According to r2SCAN meta-GGA, a Zn atom (bonded to 4 O; 3.03 Å from the defect) at interstitial H (charge -1; as a hydroxyl; nearest metals Zn at 2.3 Å, Zn at 2.4 Å, Ga at 3.0 Å, In at 3.0 Å and Zn at 3.0 Å) in amorphous InGaZnO4 of low density (5.53 g/cm³) (remark: such values missed their lab check; a learned potential made the glass; metals trap two of the electrons, and in HSE06 such forms are almost never as stable as charge +1; includes a lasting rearrangement of the glass; the sign means little, as η is near 1) has an electric quadrupole interaction constant C_Q(⁶⁷Zn) of 30.3 MHz and an asymmetry η_Q of the quadrupole coupling tensor of 0.96.